{"formula": "(001) ScRu4Sn6 surface", "sg": "I-42m, No. 121", "case": "14.6 Å slab", "xc": "DFT (r2SCAN)", "DOS near EF (about ±0.2 eV) [states/eV per atom]": 0.463}
{"formula": "Ag2SnGeBr6", "sg": "R3", "case": "S substituting for Br (site 1 of 2), 1 in 18", "xc": "DFT (r2SCAN)", "ΔE_sub [eV]": 1.38}
{"formula": "Tb2Co2I", "sg": "P63/mmc, No. 194", "case": "neutral point defect V_{I}, 30-atom supercell, elemental reference states", "xc": "PET-OMat-S (machine-learned potential)", "defect formation energy [eV]": 3.02}
{"formula": "Ti9In3O2", "sg": "P-3m1, No. 164", "case": "neutral point defect In_{Ti} (13-fold site), 28-atom supercell, elemental reference states", "xc": "MACE-MPA-0 (machine-learned potential)", "defect formation energy [eV]": 1.08}